Computed values

compound & symmetry & system & theory & remark & result \\
\hline
Ge1 Sb2 Te4 & R$\bar{3}$m, No. 166 & (10$\bar{1}$1) slab, 11.3 Å film & r2SCAN meta-GGA & doubtful & density of states within about 0.2 eV of the Fermi energy 0.298 states/eV per atom \\
Ca & - & (110) film, about 10 Å thick, with Sr for the outermost Ca & DFT (PBE) & - & density of states within about 0.2 eV of the Fermi energy 1.433 states/eV per atom \\
Se4 Sn1 V1 & C2/m, No. 12 & isolated sheet, 2 layers & DFT-LDA & - & density of states within about 0.2 eV of the Fermi energy 0.487 states/eV per atom; maximum site-projected spin moment 0.003 Bohr magnetons \\
CoTiO3 & R-3 & (0001) surface, 9.2 Å film & DFT (PBEsol) & - & density of states within about 0.2 eV of the Fermi energy 0.711 states/eV per atom; spin polarization around the Fermi energy -100 %; maximum site-projected spin moment 2.410 Bohr magnetons \\
ordered Hf$_{0.5}$Ti$_{0.5}$Si & Pmc2$_1$, No. 26 & (010) slab, 15.3 Å film & vdW-DF-cx & - & density of states within about 0.2 eV of the Fermi energy 0.594 states/eV per atom \\
C1 N1 Ti2 & R$\bar{3}$m, No. 166 & (11$\bar{2}$0) slab, 9.0 Å film & DFT (PBEsol) & - & density of states within about 0.2 eV of the Fermi energy 0.434 states/eV per atom \\
RuIrCo3 & I4mm & (110) surface, 5.5 Å film & DFT (PBEsol) & - & density of states within about 0.2 eV of the Fermi energy 1.643 states/eV per atom; spin polarization around the Fermi energy -35.12 %; maximum site-projected spin moment 1.774 Bohr magnetons \\
Ag2 Al3 & C2/m, No. 12 & (001) slab, 10.0 Å film & r2SCAN meta-GGA & - & density of states within about 0.2 eV of the Fermi energy 0.384 states/eV per atom \\